KAg2SbS4 (space group I-42m) by an optimally tuned hybrid (PBE-based, with a spin-orbit correction) => min. direct gap minus Eg (optimally tuned hybrid DFT) 0.89 eV
orthorhombic potassium copper vanadium selenide (K2CuVSe4) (space group Fddd) by an optimally tuned hybrid (PBE-based, with a spin-orbit correction) => min. direct gap minus Eg (optimally tuned hybrid DFT) 0.18 eV
triclinic Cs6RbSiAs7S15 (space group P1) by an optimally tuned hybrid (PBE-based, with a spin-orbit correction) => min. direct gap minus Eg (optimally tuned hybrid DFT) 0.04 eV
monoclinic Cu2CdSiS4 (space group Pc) by an optimally tuned hybrid (PBE-based, with a spin-orbit correction) => min. direct gap minus Eg (optimally tuned hybrid DFT) 0.00 eV
ScH2Cl (space group P-3m1) by an optimally tuned hybrid (PBE-based) => min. direct gap minus Eg (optimally tuned hybrid DFT) 0.15 eV, tuned amount of Fock exchange in the short range 27.5 %, spatial spread of the Wannier orbital on which the hybrid functional is tuned 1.67 Å²
tetragonal BaSrAlTaO6 (space group P4/nmm) by an optimally tuned hybrid (PBE-based, with a spin-orbit correction) => min. direct gap minus Eg (optimally tuned hybrid DFT) 0.00 eV
orthorhombic Ba4B11O20F (space group Cmc2_1) by an optimally tuned hybrid (PBE-based, with a spin-orbit correction) => min. direct gap minus Eg (optimally tuned hybrid DFT) 0.00 eV
tetragonal ordered Mg0.5Hg0.5GeP2 (space group I-4) by an optimally tuned hybrid (PBE-based, with a spin-orbit correction) => min. direct gap minus Eg (optimally tuned hybrid DFT) 0.00 eV
triclinic Li3Cu(SO4)2·2H2O (space group P1) by an optimally tuned hybrid (PBE-based, with a spin-orbit correction) => min. direct gap minus Eg (optimally tuned hybrid DFT) 0.06 eV
tetragonal magnesium acetylide (MgC2) (space group P4_2/mnm) by an optimally tuned hybrid (PBE-based) => min. direct gap minus Eg (optimally tuned hybrid DFT) 0.17 eV, tuned amount of Fock exchange in the short range 35.3 %, spatial spread of the Wannier orbital on which the hybrid functional is tuned 1.76 Å²
Cu2HgO4 (space group I41/a) by an optimally tuned hybrid (PBE-based, with a spin-orbit correction) => min. direct gap minus Eg (optimally tuned hybrid DFT) 0.03 eV
monoclinic Ca15Al4Sb6Te12 (space group C2/m) by an optimally tuned hybrid (PBE-based, with a spin-orbit correction) => min. direct gap minus Eg (optimally tuned hybrid DFT) 0.39 eV
tetragonal calcium beryllium nitride (CaBe5N4) (space group I-4) by an optimally tuned hybrid (PBE-based) => min. direct gap minus Eg (optimally tuned hybrid DFT) 0.68 eV, tuned amount of Fock exchange in the short range 25.8 %, spatial spread of the Wannier orbital on which the hybrid functional is tuned 1.47 Å²
orthorhombic titanium tin oxide (TiSn2O6) (space group Cmm2) by an optimally tuned hybrid (PBE-based, with a spin-orbit correction) => min. direct gap minus Eg (optimally tuned hybrid DFT) 0.00 eV
orthorhombic magnesium indium selenide (MgIn2Se4) (space group Imma) by an optimally tuned hybrid (PBE-based, with a spin-orbit correction) => min. direct gap minus Eg (optimally tuned hybrid DFT) 0.03 eV
cubic lithium copper arsenide (Li2CuAs) (space group F-43m) by an optimally tuned hybrid (PBE-based, with a spin-orbit correction) => min. direct gap minus Eg (optimally tuned hybrid DFT) 0.00 eV